Simulation summary

HSE06 hybrid DFT run on AlSb [F-43m], Cl on Sb's site (remark: a charge may not be stable; spin-orbit coupling matters here, and is left out) finished: transition level ε(0/-2) measured from the VBM = 1.52 eV, transition level ε(0/-2) measured down from the CBM = 0.24 eV